First-principles data

Within r²SCAN ΔSCF on r²SCAN+rVV10 geometries, a C atom (in C2H5O; bonded to 2 H, O and C) of reacted Si(OEt)4 (split into C6H15FO3Si (with F from the slab, with no bond to the surface) and C2H5O (on Si)) on Si(100)-(2×1) with two F atoms per dimer, one at each end (at a coverage of 0.85/nm²) (remark: not checked against measurements; other products may be lower) is found to have a C 1s binding energy shift relative to gas-phase Si(OC2H5)4 (C bonded to 2 H, O and C) of -0.23 eV, an initial-state part of the C 1s shift (relative to C bonded to 2 H, O and C in gaseous Si(OEt)4) of 1.32 eV and a final-state (screening) part of the C 1s shift (relative to C bonded to 2 H, O and C in gaseous Si(OEt)4) of -1.55 eV.
Within HSE06-D3(BJ)//r²SCAN+rVV10, the ligand transfer F* + In(CH3)3 → CH3* + InF(CH3)2, which hands CH3 to a top Hf atom (originally bonded to 5 F and 3 O) on fluorinated monoclinic HfO2(-111), with 18.3 F per nm² (1.31 nm² cell) (remark: r2SCAN+rVV10 missed its lab check on barriers; a barrierless path may exist; a lower path may exist; a more strongly bound state lies off this path; the starting site has a lower form; the surface is metastable, as it has a lower form) is found to have a max_(i<j) (E_j − E_i) along the reaction path, including desorption of 2.18 eV.
a single Al atom adsorbed at the B step edge (triangular microfacet) of Ag(111) was studied in RPBE (remark: the same calculation in r2SCAN+rVV10 missed its lab check on barriers; the adatom is metastable, as it's lower once it enters or rearranges the surface), where its E_d on the upper terrace (hop mechanism) equals 0.024 eV, its activation energy for adatom hopping along the foot of the step equals 0.220 eV, its step-descent barrier by hopping, from the upper step edge equals 0.335 eV, its E_ES (hopping), descent saddle relative to terrace saddle equals 0.311 eV, its interlayer diffusion barrier by the exchange (push-out) mechanism, from the upper step edge equals 0.010 eV and its ESB for descent by exchange (descent transition state relative to terrace transition state) equals -0.014 eV.
An O atom (bonded to 3 Ga; 3.49 Å from the defect) at an O vacancy holding two H (charge 0; as two H on metals; the missing O was bonded to 3 Ga; nearest metals Ga at 1.8 Å, Ga at 1.9 Å, Ga at 2.0 Å, Ga at 2.8 Å and Ga at 3.2 Å) in Ga2O3 in the amorphous state was studied in HSE06 on r²SCAN geometries (remark: such values missed their lab check; a learned potential made the glass), where its ¹⁷O quadrupolar coupling constant C_Q equals 7.51 MHz.
The removal of one surface atom as H2O(g) on rearranged form of bare monoclinic ZrO2(001), after adsorbing 11.2 HBr per nm² (1.07 nm² cell) was studied in r²SCAN+rVV10 (remark: not checked against measurements; a rebuilt layer, which a real surface needn't reach; an upper bound), where its ΔE_rem (minimum over sites found, any ligands supplied by the surface) equals 1.55 eV.
a restructured α-cristobalite-phase SiO2(101) with NH2 present, after adsorbing 3.7 HCl per square nanometre (lateral cell area of 1.63 nm²) was studied in r²SCAN+rVV10 (remark: from a provisional projection; the surface is metastable, as it has a lower form), where its ⟨ICOHP⟩ of H–N bonds, added H bound to 1 N equals -8.18 eV and its ICOBI_avg (H–N) for added H with 1 H–N bonds equals 0.74.
substitutional Ga on the Si site near the interface of Si3N4 on the polar faces of GaN (5.0 Å into the amorphous Si3N4 from interface 2, the N face, (000-1), of GaN against Si3N4, at a site bonded to 4 N, Fermi level at the VBM of GaN, against α-Ga and Si) was studied in DFT-HSE06 (remark: one site in one model; a hybrid's energy for a metal is a doubtful reference; not checked against measurements), where its formation energy of the defect with charge q = +1 equals 0.10 eV, its formation energy of the defect with charge q = 0 equals 2.08 eV and its formation energy of the defect with charge q = -1 equals 4.23 eV.
The reaction MgCl2(NMe3)* + 2 H* (on O) → Mg vacancy holding 2 H + MgCl2(NMe3)(g) at a top Mg atom (originally bonded to 5 O) on clean MgO(100) (lateral cell area of 1.41 nm²) was studied in RPBE//r²SCAN+rVV10 (remark: not checked against measurements; a state may be metastable), where its E_des(etch product) equals 1.03 eV.
Within ωB97X-V, the formation of RuH(C6H6)(GeH3) from Ru(C6H6) and GeH4 by gas-phase oxidative addition is found to have a net charge on the Ru atom in reactant 1 by Hirshfeld partitioning of 0.20 e.
Within HSE06 on r²SCAN geometries, the nearest metal to an H on metal at an O vacancy holding two H (charge +2) in In2O3 in the amorphous state (remark: such values missed their lab check, which had only other elements; a learned potential made the glass) is found to have a ¹¹⁵In C_Q magnitude (mean of 7 In sites) of 259 MHz, a smallest absolute ¹¹⁵In quadrupole coupling constant C_Q among 7 sites where the atom is In of 88 MHz, a largest absolute ¹¹⁵In quadrupole coupling constant C_Q among 7 sites where the atom is In of 380 MHz and a 1σ spread in the magnitude of C_Q(¹¹⁵In) across 7 In sites of 107 MHz.
Within DFT-r2SCAN, an O atom (bonded to 1 In and 3 Zn; 3.55 Å from the defect) at interstitial H (charge -1; as a hydroxyl; nearest metals Zn at 2.4 Å, Zn at 2.4 Å, Zn at 2.5 Å, Zn at 2.6 Å and Zn at 2.6 Å) in In-Zn-O in the amorphous phase (In:Zn at. ratio 1:5) (remark: not checked against measurements; a learned potential made the glass; it may ionize in a larger cell; metals trap two of the electrons, and in HSE06 such forms are almost never as stable as charge +1; includes a lasting rearrangement of the glass; without the cell's charged background, about 0.2 eV higher per unit of positive charge; with the core hole its sign may differ) is found to have an initial-state O 1s core-level binding energy shift relative to the O average in the defect-free film of 0.03 eV and an initial-state O 1s core-level binding energy shift relative to the same atom in the defect-free structure of -0.06 eV.
Within DFT-r2SCAN, the (0001) face of ZnO (zinc(II) oxide) (P63mc, no. 186) (wurtzite structure, slab thickness 20.9 Å, 1×1 cell relaxed, cleavage across the 1.98 Å interplanar gap, Zn and O terminations, surface O atom on the O-terminated side) (remark: may depend on the slab's thickness) is found to have a vertical shift from the bulk lattice site (positive towards the vacuum) of -0.28 Å, a lateral atomic relaxation from the bulk-truncated position of 0.00 Å, a partial charge from Bader analysis of -1.15 e and a shortest O-Zn interatomic distance of 1.898 Å.
Oxygen replacing nitrogen in wurtzite aluminum nitride (net magnetization 0 μB (q = +1), 1 μB (q = 0)) was studied in DD-r²SCAN (remark: one charge is never the lowest (negative U)), where its mass-weighted displacement ΔQ between charge states +1 and 0 equals 1.98 amu^½ Å and its maximum atomic displacement between charge states +1 and 0 equals 0.24 Å.
dissociative electron ionisation of an isolated WBr6 molecule into WBr5⁺, atomic bromine and 2 outgoing electrons was studied in CCSD(T)//ωB97X-D3(BJ) (remark: not checked against measurements; some of this molecule's thresholds have a large triples correction), where its 0 K thermochemical threshold energy equals 9.56 eV.
An O atom (bonded to H and C; donating an H bond to O) of intact adsorbed hexafluoroacetylacetone (enol) on amorphous Al2O3 with 7.2 F per nm² (coverage 0.90 per nm²) was studied in PBEsol ΔSCF on r²SCAN+rVV10 geometries (remark: its lab check passed, but had no case like this; one small patch, and a learned potential made the glass; the surface is metastable, as it has a lower form), where its O 1s core-level binding energy (CLBE, from the surface's pre-adsorption vacuum level, aligned to one measured peak) equals 540.44 eV and its O 1s binding energy shift relative to the substrate peak equals 2.70 eV.
the gas-phase abstraction Cu(P(CH3)3)(acac) + CH3 → Cu(CH3C(O)CHC(CH2)O)(P(CH3)3) + CH4 (acac: acetylacetonate) was studied in transition-state theory with Eckart tunneling on PW6B95-D3(BJ)//ωB97X-D3(BJ) (remark: not checked against measurements), where its log10 of the bimolecular rate constant in cm³/(molecule·s) at 100 °C (high-pressure limit) equals -16.8, its log10 of the bimolecular rate constant in cm³/(molecule·s) at 200 °C (high-pressure limit) equals -16.1, its log10 of the bimolecular rate constant in cm³/(molecule·s) at 300 °C (high-pressure limit) equals -15.6 and its log10 of the bimolecular rate constant in cm³/(molecule·s) at 400 °C (high-pressure limit) equals -15.2.